| Formula | Space group | System | Functional | Density of states within about 0.2 eV of the Fermi level [states/eV per atom] |
|---|---|---|---|---|
| hexagonal W4NiGaC2 | P-6m2, #187 | keeping the V4NiGaC2 lattice | DFT (LDA) | 0.716 |